Computed values

Formula & Space group & Case & measured & Functional & Remark & Result \\
\hline
Ba2MnSe4 & Fmmm & -2% uniaxial strain along [100] & - & DFT-r2SCAN & not the ground state & volume 28.2 Å³/atom \\
β-tridymite SiO2 & P6_3/mmc & - & SiO2 (phase not stated): band gap 9.0 eV (indirect) & B1WC & - & theoretical E_gap 7.21 eV \\
Mg3 Pt12 W1 & P4/mmm & - & - & EAM (force field) & without LO-TO splitting & highest Γ-point phonon frequency 379 cm-1 \\
Fe15 Pt1 & Pm-3m & - & - & MACE-MPA-0 (machine-learned potential) & without LO-TO splitting & highest Γ-point phonon frequency 266 cm-1 \\
Ag1 In4 Ni1 & P4/mmm & +1.5% biaxial strain in the (001) plane & - & MACE-MPA-0 (machine-learned potential) & - & volume 21.6 Å³/atom \\
Ag1 Cu1 Fe2 O4 & P-6m2 & - & - & SCAN+rVV10 & - & largest atomic spin magnetic moment 4.126 μB \\
O19 Ta7 Y1 & P-6c2 & - & - & DFT-PBEsol & - & minimum optical phonon frequency ω_min at the Γ point (imaginary modes negative) 41.05 cm-1; average ε∞ 5.549; long-wavelength index of refraction (isotropic average) 2.356; optical anisotropy Δn (ne − no) 0.082 \\
Au1 Cd4 & I4/m & - & - & SevenNet-l3i5 (machine-learned potential) & - & minimum optical phonon frequency ω_min at the Γ point (imaginary modes negative) 53.32 cm-1 \\
C1 Se2 & Cmce & at 3 GPa & - & DFT-r2SCAN & - & electron effective mass m* 0.72 m_0 \\
C8H4As2 & P2_1/c & - & - & HSE06+D3 & - & theoretical E_gap 1.54 eV \\
Al1 Co1 Li1 Nb1 & P-43m & - & - & DFT-r2SCAN & - & mean density of states in a window of roughly ±0.4 eV centred on EF 0.511 states/eV per atom \\
Se5 Te3 V1 W3 & P3m1 & - & - & DFT-HSE06 & - & mean density of states in a window of roughly ±0.4 eV centred on EF 0.290 states/eV per atom; spin polarization around the Fermi energy 9.85 %; largest atomic spin magnetic moment 1.846 μB \\
C16H6F4N2O2 & P2_1/c & at 6 GPa & - & r²SCAN+D3(BJ) & doubtful: two programs disagree under rVV10 & electron effective mass m* 3.96 m_0 \\
AgCuPdSn & Pmmm & - & - & DFT (LDA) & - & mean density of states in a window of roughly ±0.2 eV centred on EF 0.379 states/eV per atom; average band velocity magnitude at EF 8.592 10⁵ m/s \\
C4 Nb1 Ta3 & Fmm2 & - & - & DFT-PBEsol & - & formation enthalpy -0.24 eV/atom \\
Al2 La1 O6 Sc1 & P-3m1 & +0.5% uniaxial strain along [11-20] & - & DFT-r2SCAN & - & lowest photon energy hν with α ≥ 10 μm⁻¹ 5.056 eV; spectral reflectance at 589 nm 11.26 %; refractive index at 589 nm 2.010; imaginary refractive index (589 nm) 0.000; refractive index at 193 nm 2.238; imaginary refractive index (193 nm) 0.546 \\